Simulation summary

tetragonal (P42/nmc) HfO2 with Y on 6.25% of the cation sites and compensating vacancies on 1.56% of the O sites, with the dopants filling adjacent cation planes in turn, normal to the polar phase's c axis, stress-free, Hf30Y2O63 cell by r²SCAN+rVV10 (remark: not checked against measurements) => shortest edge of the pseudocubic cell 5.071 Å, middle edge of the pseudocubic cell 5.076 Å, longest edge of the pseudocubic cell 5.156 Å
antipolar orthorhombic Pbca Hf0.5Zr0.5O2 with a silicon cation fraction of 6.25%, in-plane lattice fixed to the polar phase's (001) plane at -3% biaxial strain, most stable orientation of this phase, one Hf15Zr15Si2O64 special quasirandom structure by PBEsol (remark: not checked against measurements) => shortest edge of the pseudocubic cell 4.867 Å, middle edge of the pseudocubic cell 5.124 Å, longest edge of the pseudocubic cell 5.221 Å